Calculated properties

With r2SCAN+U+rVV10, we obtain for manganese trifluoride (MnF3) (C2/c) a maximum atomic magnetic moment μ_max of 3.30 μ_B, a magnetic polarization J of 0.97 T and an energy of the lowest non-ferromagnetic order relative to the ferromagnetic state of 6 meV per magnetic atom. Experimentally, MnF3 (C2/c) has an ordered moment of 4 μB (monoclinic, for Mn, 4.2 K).

Calculations on CrAgGe2 (Cmmm) with DFT (r2SCAN) yield a maximum atomic magnetic moment μ_max of 3.18 μ_B, a magnetic polarization J of 0.01 T and an absolute DOS spin polarization at EF of 3 %.

Calculations on orthorhombic perovskite calcium manganate with r2SCAN+U yield a maximum atomic magnetic moment μ_max of 2.53 μ_B, a magnetic polarization J of 0.00 T and an energy of the lowest non-ferromagnetic order relative to the ferromagnetic state of -20 meV per magnetic atom. Experimentally, it has an ordered moment of 2.75 μB (orthorhombic perovskite, for Mn).

With r2SCAN+U+rVV10, we obtain for Ni14O13F2 (Immm) a maximum atomic magnetic moment μ_max of 1.67 μ_B, a magnetic polarization J of 0.00 T and an energy of the lowest non-ferromagnetic order relative to the ferromagnetic state of -102 meV per magnetic atom.

Calculations on MnZrGeN3 (P1) with DFT (r2SCAN) yield a maximum atomic magnetic moment μ_max of 3.88 μ_B, a magnetic polarization J of 0.00 T, an absolute DOS spin polarization at EF of 1 % and an energy of the lowest non-ferromagnetic order relative to the ferromagnetic state of -222 meV per magnetic atom.

With r2SCAN+U, we obtain for TiRu2O6 (P4_2/mnm) a maximum atomic magnetic moment μ_max of 1.14 μ_B, a magnetic polarization J of 0.00 T and an energy of the lowest non-ferromagnetic order relative to the ferromagnetic state of -127 meV per magnetic atom.

Calculations on CoFe2In3AlO10 (P2/m) with r2SCAN+U yield a maximum atomic magnetic moment μ_max of 3.83 μ_B, a magnetic polarization J of 0.00 T and an energy of the lowest non-ferromagnetic order relative to the ferromagnetic state of -138 meV per magnetic atom.

With DFT (r2SCAN), we obtain for FeNbTe (F-43m) a maximum atomic magnetic moment μ_max of 0.87 μ_B, a magnetic polarization J of 0.17 T, an absolute DOS spin polarization at EF of 70 % and an energy of the lowest non-ferromagnetic order relative to the ferromagnetic state of 26 meV per magnetic atom.

With DFT (r2SCAN), we obtain for NbSiO4 (I4/mcm) a maximum atomic magnetic moment μ_max of 0.58 μ_B, a magnetic polarization J of 0.21 T, an absolute DOS spin polarization at EF of 100 % and an energy of the lowest non-ferromagnetic order relative to the ferromagnetic state of 13 meV per magnetic atom.

With DFT (r2SCAN), we obtain for Ba2MgMn3N4 (P-6m2) a maximum atomic magnetic moment μ_max of 3.24 μ_B, a magnetic polarization J of 0.00 T, an absolute DOS spin polarization at EF of 0.00 % and an energy of the lowest non-ferromagnetic order relative to the ferromagnetic state of -39.8 meV per magnetic atom.

With DFT (r2SCAN), we obtain for MnFeSn (Pnma) a maximum atomic magnetic moment μ_max of 3.70 μ_B, a magnetic polarization J of 1.53 T, an absolute DOS spin polarization at EF of 28 % and an energy of the lowest non-ferromagnetic order relative to the ferromagnetic state of 86.6 meV per magnetic atom.

Calculations on BiRuTaO7 (Pnma) with r2SCAN+rVV10 yield a maximum atomic magnetic moment μ_max of 0.74 μ_B, a magnetic polarization J of 0.00 T and an energy of the lowest non-ferromagnetic order relative to the ferromagnetic state of -43 meV per magnetic atom.